DFT results

formula; space group; case; functional; remark; result
TlFeSe2; C2/m; -2% uniaxial strain along [010]; HSE03; "not the ground state; doubtful"; "ΔE vs. the undeformed cell 2.649 meV atom⁻¹; σ (uniaxial, tension positive) -1.568 GPa"
Mg3Ni2PdGa3; P-6; +2% uniaxial strain along [11-20], other dimensions held; r2SCAN; doubtful; ΔE vs. the undeformed cell 2.897 meV atom⁻¹
triclinic CaGe₂O₅; -; biaxially strained by +2% in the (010) plane; PBEsol; -; "ΔE vs. the undeformed cell 7.358 meV atom⁻¹; avg. in-plane stress (+ = tension) 5.132 GPa"
InGaMgO₄; R3m; biaxially strained by -0.8% in the (0001) plane; r2SCAN; -; "ΔE vs. the undeformed cell 1.362 meV atom⁻¹; avg. in-plane stress (+ = tension) -2.475 GPa"
HfVMo2N4; P3m1; +1% biaxial strain in the (0001) plane; r2SCAN; -; "ΔE vs. the undeformed cell 3.371 meV atom⁻¹; avg. in-plane stress (+ = tension) 5.357 GPa"
β-tridymite silica; -; +2.25% [11-20]/[0001] shear strain; PBEsol; -; "ΔE vs. the undeformed cell 1.184 meV atom⁻¹; shear stress component 0.987 GPa"
In₅BAs₆; Pm; biaxially strained by +1% in the (001) plane; PBEsol; -; "ΔE vs. the undeformed cell 1.580 meV atom⁻¹; avg. in-plane stress (+ = tension) 1.169 GPa"
PuRh₂Si₂; I4/mmm; biaxially strained by +2% in the (100) plane; MACE-MPA-0 (machine-learned potential); not the ground state; "ΔE vs. the undeformed cell 8.211 meV atom⁻¹; avg. in-plane stress (+ = tension) 3.803 GPa"
rock-salt CaO; Fm-3m; +2.4% uniaxial strain along [110]; TM; -; "ΔE vs. the undeformed cell 4.488 meV atom⁻¹; σ (uniaxial, tension positive) 4.552 GPa"
Cu₂HgSnS₄; I-42m; (001) in-plane biaxial strain of -3%, no out-of-plane cell relaxation; r2SCAN-L; -; "ΔE vs. the undeformed cell 19.52 meV atom⁻¹; avg. in-plane stress (+ = tension) -4.936 GPa"
InAl₃Sb₃As; P3m1; (11-20) in-plane biaxial strain of +2%, no out-of-plane cell relaxation; CAM-B3LYP; doubtful: the cell isn't fully relaxed; "ΔE vs. the undeformed cell 5.670 meV atom⁻¹; avg. in-plane stress (+ = tension) 2.242 GPa"
SiN2; Pa-3; +1.2% uniaxial strain along [001]; PET-OMat-S (machine-learned potential); -; "ΔE vs. the undeformed cell 2.072 meV atom⁻¹; σ (uniaxial, tension positive) 7.294 GPa"
Cd₂Zn₃Se₅; I-4m2; biaxially strained by +1.2% in the (001) plane; Stillinger-Weber (force field); -; "ΔE vs. the undeformed cell 2.304 meV atom⁻¹; avg. in-plane stress (+ = tension) 1.231 GPa"
SrCuMnGe2; I-4m2; +3% uniaxial strain along [001], other dimensions held; MACE-MPA-0 (machine-learned potential); -; "ΔE vs. the undeformed cell 4.749 meV atom⁻¹; σ (uniaxial, tension positive) 2.479 GPa"
Cr₆IrRh; Pm-3; biaxially strained by +2% in the (001) plane; PET-OMat-S (machine-learned potential); -; "ΔE vs. the undeformed cell 12.48 meV atom⁻¹; avg. in-plane stress (+ = tension) 7.620 GPa"
W₆Cu₇; R-3m; uniaxial ε_[1-100] = +3%, ε⊥ = 0; SevenNet-0 (machine-learned potential); -; "ΔE vs. the undeformed cell 10.24 meV atom⁻¹; σ (uniaxial, tension positive) 8.424 GPa"
Au₆InSb; Pmm2; uniaxial ε_[100] = +3%, ε⊥ = 0; PET-MAD-S 1.6 (machine-learned potential); doubtful: it relaxed to a cell whose proportions differ from the given one's by over 8%; "ΔE vs. the undeformed cell 6.354 meV atom⁻¹; σ (uniaxial, tension positive) 3.198 GPa"
yttrium hexaboride; Pm-3m; biaxially strained by +1% in the (110) plane; PET-OMat-S (machine-learned potential); -; "ΔE vs. the undeformed cell 1.635 meV atom⁻¹; avg. in-plane stress (+ = tension) 2.654 GPa"
GeSiO₄; P-42₁m; biaxially strained by +0.8% in the (001) plane; rigid-ion Morse (force field); -; "ΔE vs. the undeformed cell 1.578 meV atom⁻¹; avg. in-plane stress (+ = tension) 3.495 GPa"
Cd₄Zn₄Se₇Te; P3m1; +2.25% [11-20]/[0001] shear strain; r2SCAN; -; "ΔE vs. the undeformed cell 0.637 meV atom⁻¹; shear stress component 0.343 GPa"
Ir3Pt2Al5; P4/mmm; +1% biaxial strain in the (001) plane; r2SCAN; doubtful; ΔE vs. the undeformed cell 1.905 meV atom⁻¹
CdGa₄Sb₄Se; R3m; biaxially strained by -1.6% in the (0001) plane; PBEsol; -; "ΔE vs. the undeformed cell 5.586 meV atom⁻¹; avg. in-plane stress (+ = tension) -1.895 GPa"
Mo₄GaTe₄Se₄; F-43m; biaxially strained by +1.5% in the (001) plane; PET-OMat-S (machine-learned potential); -; "ΔE vs. the undeformed cell 3.680 meV atom⁻¹; avg. in-plane stress (+ = tension) 1.421 GPa"
HfRhPb; Pnma; +1.5% axial strain in the [100] direction; MACE-MPA-0 (machine-learned potential); -; "ΔE vs. the undeformed cell 1.063 meV atom⁻¹; σ (uniaxial, tension positive) 1.133 GPa"
SrAg₄Zn; P-6m2; biaxially strained by +2% in the (0001) plane; HISS; -; "ΔE vs. the undeformed cell 4.697 meV atom⁻¹; avg. in-plane stress (+ = tension) 1.355 GPa"
bismuth niobate; Cmc2₁; -1% axial strain in the [100] direction; PET-OMat-S (machine-learned potential); -; "ΔE vs. the undeformed cell 1.118 meV atom⁻¹; σ (uniaxial, tension positive) -2.348 GPa"
Sr4Li3AgTe4F4; I-42m; -1% uniaxial strain along [110]; PBEsol; -; "ΔE vs. the undeformed cell 0.484 meV atom⁻¹; σ (uniaxial, tension positive) -0.716 GPa"
Hf3Ta2WN6; P3m1; -1.5% uniaxial strain along [11-20]; PET-MAD-S 1.6 (machine-learned potential); -; "ΔE vs. the undeformed cell 3.512 meV atom⁻¹; σ (uniaxial, tension positive) -6.965 GPa"
LaY₃Ag₄O₄; I4mm; biaxially strained by +1% in the (100) plane; MACE-MPA-0 (machine-learned potential); -; "ΔE vs. the undeformed cell 1.775 meV atom⁻¹; avg. in-plane stress (+ = tension) 1.434 GPa"
ilmenite-type zinc metagermanate; -; +4.5% [1-100]/[0001] shear strain; r2SCAN; -; "ΔE vs. the undeformed cell 2.072 meV atom⁻¹; shear stress component 1.552 GPa"
NiAs-type aluminum arsenide; -; +2% axial strain in the [0001] direction; HSEsol+SOC; doubtful; ΔE vs. the undeformed cell 2.783 meV atom⁻¹
alpha-NbPd₃; -; biaxially strained by -1.5% in the (110) plane; PET-OMAD-S (machine-learned potential); -; "ΔE vs. the undeformed cell 7.876 meV atom⁻¹; avg. in-plane stress (+ = tension) -5.707 GPa"